crystal, symmetry, system, theory, remark, energy of formation [eV]
NbS₂, P6₃/mmc, "neutral nitrogen interstitial, 24-atom cell, Nb-rich", PET-OMat-S (machine-learned potential), doubtful: it includes the strain energy of another functional's geometry, 2.00
half-Heusler YNiBi, -, "neutral nickel antisite on the yttrium site, 24-atom cell, from the pure elements", PET-OMat-S (machine-learned potential), -, 3.85
GeBiSb₃Te₇, P3m1, "neutral antimony monovacancy (site 2 of 3), 36-atom cell, from the pure elements", rev-vdW-DF2, -, 1.68
InGa₂AlO₆, R3, "neutral gallium monovacancy (site 1 of 2), 40-atom cell, from the pure elements", PET-OMat-S (machine-learned potential), -, 8.14